Calculated properties

1. AuMgPt$_{4}$ [Pm]: LDA theoretical E$_{g}$ 0.00 eV
2. FeCoPdNi [Pmmm]: MACE-MPA-0 (machine-learned potential) E$_{form}$ -0.01 eV atom⁻¹
3. stishovite (SiO2) [P42/mnm], Sb substituting for Si, 1 in 8: PBE a-axis lattice constant 4.352 angstrom, lattice constant c 2.779 angstrom, ⟨d$_{NN}$⟩ (dopant site, 6-fold coordination) 2.050 angstrom, per-atom volume change ΔV/V$_{0}$ 9.028 %
4. 1T-HfS$_{2}$, atomically thin sheet, 1 layer: vdW-DF-cx energy of cleavage 0.36 J/m2
5. Sn2Se3S [R-3m]: PBE G$_{VRH}$ 20.37 GPa, VRH-averaged elastic modulus E 50.50 GPa, highest Γ-point phonon frequency of the simulation cell 280.4 cm-1, enthalpy of mixing ΔH$_{mix}$ from the Fd$\bar{3}$m end members SnS$_{2}$ and SnSe$_{2}$ 2.457 meV atom⁻¹, ν$_{VRH}$ 0.240, polycrystalline longitudinal sound velocity 3.401 km s⁻¹
6. 3C-Ag, Au$_{Ag}$, 1 in 27: r2SCAN energy of substitution -0.24 eV
7. rock salt PbTe: PBEsol a-axis lattice constant 6.444 angstrom, ρ$_{calc}$ 8.311 g/cm³, average distance from each atom to its closest neighbor 3.222 angstrom, avg. distance from Te to its 6 NNs 3.222 angstrom [expt.: a = 6.46 Å (cubic, 298 K), density = 8.16 g/cm³ (given as specific gravity)]
8. InSc2N3 [Immm], (010) surface, 9.1 Å film: PBEsol specific surface energy 1.11 J/m2